DFT results

Within DFT (r2SCAN), Y3Pt (Pnma) is found to have a d ln μ/d ln V of the magnetic moment μ of 1.20 and a B of 55.8 GPa.